First-principles data

crystal & symmetry & method & remark & energy of formation [eV/atom] \\
\hline
BaSrPt2Ge6 & Amm2 & PET-OMat-S (machine-learned potential) & - & -0.63 \\
TiZrSeTe3 & P3m1, trigonal & MS1 & doubtful: it includes the strain energy of another functional's geometry & -0.85 \\
Zr3Co4Ge4 & Immm & DFT (r2SCAN) & - & -0.58 \\
LiPbN & P63mc & RPA@r2SCAN & - & -0.02 \\